Compound & System & Functional & Remark & Result \\
\hline
pristine W(110) & reaction Ru(tmm)(CO)3 → C7H5O3Ru* + H* (by C-H scission; Ru(tmm)(CO)3 = tricarbonyl(trimethylenemethane)ruthenium) at a full inhibitor layer of acetylacetone (enol) (bound by Hacac → C5H7O2* + ½ H2; 2.7 per nm²), A = 1.48 nm² per cell & r2SCAN+rVV10 & not checked against measurements; an unconfirmed saddle; the top may be a constrained point on the way into the layer & activation barrier (from the adsorbed state) 2.56 eV \\
pristine Ru(0001) & reaction HfCl4 → HfCl3* + Cl* at a full inhibitor layer of (dimethylamino)dimethyl(3,3,3-trifluoropropyl)silane (bound by SiMe2(C2H4CF3)(NMe2) → SiC7H15NF3* + ½ H2; 1.9 per nm²), less one molecule per cell,, 1.57 nm² periodic slab, gas held at 10 Pa & transition-state theory on optB88-vdW//r2SCAN+rVV10 & not checked against measurements; an unconfirmed saddle; the inhibitors move aside, over an unknown barrier; the product can fall back, so it assumes a further step that takes 1 s; with estimated vibrations & log10 of the net rate per site in s⁻¹, ignoring competing reactions (150 °C) -0.8; log10 of the net rate per site in s⁻¹, ignoring competing reactions (250 °C) -0.6; log10 of the net rate per site in s⁻¹, ignoring competing reactions (350 °C) -0.4 \\
amorphous HfO2 with 6.7 OH per nm² & reaction O-H* + HfCpCl3 → O-HfCl3* + CpH (HfCpCl3 = trichloro(cyclopentadienyl)hafnium) at a full inhibitor layer of acetylacetone (enol) (bound by Hacac + OH* → C5H7O2* + H2O; 3.3 per nm²), less one molecule per cell,, 1.19 nm² cell & rev-vdW-DF2//r2SCAN+rVV10 & not checked against measurements; one patch of a glass that a learned potential made & transition-state energy (relative to the separated reactants) 1.13 eV; activation barrier (from the adsorbed state) 1.57 eV; shift of the transition-state energy by the inhibitor (inhibited less uninhibited surface, each at its best site) 2.04 eV; reaction energy (from the separated reactants to the adsorbed products) 0.43 eV; reaction energy (from the separated reactants to the separated products) -1.28 eV \\
Cu2O(100) with 5.6 bridging OH per nm² (a model of copper's native oxide) & reaction O-H* + HfCl4 → O-HfCl3* + HCl at a full inhibitor layer of bis(dimethylamino)dimethylsilane (bound by SiMe2(NMe2)2 + H* → SiC4H12N* + C2H7N; 1.4 per nm²), less one molecule per cell,, 1.43 nm² cell & rev-vdW-DF2//r2SCAN+rVV10 & not checked against measurements & reaction energy (from the separated reactants to the separated products) -0.76 eV \\
pristine Cu(111) & reaction [C4H9O3P]H* + Hf(NEtMe)4 → [C4H9O3P]Hf(NEtMe)3* + HNEtMe (Hf(NEtMe)4 = tetrakis(ethylmethylamido)hafnium) at a full inhibitor layer of butylphosphonic acid (bound by BuPO3H2 → PC4H10O3* + ½ H2; 5.4 per nm²), less one molecule per cell,, 1.48 nm² periodic slab, gas held at 10 Pa & transition-state theory on optB88-vdW//r2SCAN+rVV10 & not checked against measurements; a chelated product may be lower; a product has no bond to the surface, and might desorb; the reference layer relaxed to a lower form; the separated products may be too high; with estimated vibrations & log10 of the rate constant of desorption of the gaseous product in s⁻¹ (250 °C) 8.9 \\
amorphous Si₃N₄ surface with 4.3 NH₂ nm⁻² and 4.3 NH nm⁻² & reaction [C8H17O3P]H* + Ru(EtCp)2 → [C8H17O3P]Ru(EtCp)* + EtCpH (Ru(EtCp)2 = bis(ethylcyclopentadienyl)ruthenium) at a full inhibitor layer of octylphosphonic acid (bound by OctPO3H2 + NH2* → PC8H18O3* + NH3; 4.3 per nm²), 1.16 nm² periodic slab, gas held at 10 Pa & transition-state theory on optB88-vdW//r2SCAN+rVV10 & not checked against measurements; from a constrained structure, not a true saddle; its edge-sharing tetrahedra may be unusually reactive; one patch of a glass that a learned potential made; the final products' energy is unknown; the slab has a lower form; with estimated vibrations & log10 of the net rate per site in s⁻¹, ignoring competing reactions (150 °C) -84.1; log10 of the net rate per site in s⁻¹, ignoring competing reactions (250 °C) -68.3; log10 of the net rate per site in s⁻¹, ignoring competing reactions (350 °C) -57.5 \\
rutile SnO₂(110), hydroxylated (terminal OH: 4.7 nm⁻², bridging OH: 4.7 nm⁻²) & reaction O-H* + RuO4 → O-RuO3(OH)*, A = 1.29 nm² per cell & HSE06-D3(BJ)//r2SCAN+rVV10 & not checked against measurements; includes a surface proton's move; sensitive to the slab's thickness; the product is barely a minimum & reaction energy (from the separated reactants to the adsorbed products) 0.70 eV \\
bare Pt(111) & reaction [C4H10O3P]* + Ru(tmm)(CO)3 → [C4H10O3P]Ru(tmm)(CO)2* + CO (Ru(tmm)(CO)3 = tricarbonyl(trimethylenemethane)ruthenium) at a full inhibitor layer of butylphosphonic acid (bound by BuPO3H2 → PC4H10O3* + ½ H2; 4.8 per nm²), 1.67 nm² cell, gas at 10 Pa & transition-state theory on r2SCAN+rVV10 & not checked against measurements; an unconfirmed saddle; with estimated vibrations & log10 of the net rate per site in s⁻¹, ignoring competing reactions (150 °C) -17.6; log10 of the net rate per site in s⁻¹, ignoring competing reactions (250 °C) -14.6; log10 of the net rate per site in s⁻¹, ignoring competing reactions (350 °C) -12.6 \\